{"formula": "HfO₂ on indium-terminated (001) InAs", "case": "O atom (bonded to 3 Hf at 1.94 to 2.09 Å; 5.5 Å into the amorphous HfO2 from the interface) in a stack", "xc": "PBEsol ΔSCF on HSE06 geometries", "remark": "atoms' shifts narrowly missed their lab check; one small model of the interface", "O 1s CLS vs. mean BE inside a-HfO₂ [eV]": -0.09, "initial-state contribution to the O 1s core-level shift relative to the mean line inside the amorphous HfO₂ [eV]": -0.16, "screening contribution to the O 1s binding energy shift relative to the average in the amorphous HfO₂ interior [eV]": 0.07}
{"formula": "Si(111)-H surface", "case": "reaction H* + H* → H2(g) (recombinative desorption) at two neighbouring top atoms (Si-H and Si-H), periodic surface cell, 1.15 nm²", "xc": "HSE06-D3(BJ)//r2SCAN+rVV10", "remark": "not checked against measurements", "E_rxn to fully separated products [eV]": 2.33, "reaction energy to the adsorbed products, before desorption [eV]": 2.26, "desorption energy of the gaseous product [eV]": 0.07}
{"formula": "amorphous Al₂O₃ with 7.2 OH/nm²", "case": "reaction MoCp2H2 → MoH(C5H5)2* + H* (MoCp2H2 = bis(cyclopentadienyl)dihydridomolybdenum), simulation cell cross-section 1.11 nm²", "xc": "r2SCAN+rVV10", "remark": "not checked against measurements; one patch of a glass that a learned potential made; the slab has a lower form", "ΔE, separated reactants → adsorbed products [eV]": 0.74}
{"formula": "amorphous indium gallium zinc oxide with an atomic ratio of In:Ga:Zn = 2:2:1", "case": "O atom (bonded to 2 In, 1 Ga and 1 Zn; 2.80 Å from the defect) at interstitial H (charge -1; as a hydroxyl; nearest metals Zn at 2.5 Å, Ga at 2.5 Å, In at 2.8 Å, Zn at 2.8 Å and In at 3.0 Å)", "xc": "HSE06 on r2SCAN geometries", "remark": "such values missed their lab check; a learned potential made the glass; metals trap two of the electrons, and in HSE06 such forms are almost never as stable as charge +1", "¹⁷O quadrupolar coupling constant C_Q [MHz]": 2.88}
{"formula": "Si(001)–Si₃N₄ interface", "case": "Si atom (bonded to 1 H at 1.51 Å and 3 Si at 2.33 to 2.37 Å; 1.3 Å into the Si from the interface) in a stack", "xc": "r2SCAN ΔSCF on HSE06 geometries", "remark": "atoms' shifts narrowly missed their lab check; one small model of the interface; the frozen core made Si's shifts 12% too large in test molecules", "Si 2p core-electron binding energy shift (ΔCEBE), with the average inside the silicon set to zero [eV]": 0.12}
{"formula": "vanadium metal", "sg": "Im3̄m, #229", "case": "interstitial C diffusion, rate-limiting transition state for 3D diffusion, C adjacent to 8 V", "xc": "r²SCAN", "remark": "run without spin, though r2SCAN would give the crystal moments; rough, from a coarse k-mesh", "relaxation volume ΔV_rel [Å³]": 7.2}
{"formula": "V_O near the Si₄O₅N₂/Si(001) interface", "case": "0.8 Å into the amorphous Si4O5N2 from interface 1, total charge 0, reaction: among the atoms of Si-Si + H2, a step that breaks H-H and forms Si-H and Si-H", "xc": "r2SCAN+rVV10", "remark": "one path at one site in one model; a more direct path may be much lower; not checked against measurements", "apparent reaction barrier measured from the isolated neutral site and gaseous H₂ [eV]": 1.00}
{"formula": "freestanding Hf₀.₅Zr₀.₅O₂ membrane with (010) faces and 6 cation layers, derived from the polar oIII polymorph (Pca2_1)", "case": "polar axis along c, alternating Hf and Zr planes, 2 HCl adsorbed per 27 Å² surface cell on each side", "xc": "r2SCAN+rVV10", "remark": "the same calculation in HSE06 missed its lab check; sensitive to the arrangement of H; the k-mesh can miss a band edge", "IP (bulk VBM, average of both sides) [eV]": 8.73}